| formula | space group | system | functional | E_form [eV] |
|---|---|---|---|---|
| SrSnP2O8 | P-3 | neutral O vacancy (2-fold site), 36-atom supercell, elemental reference states | r2SCAN+D3(BJ)-ATM | 4.2 |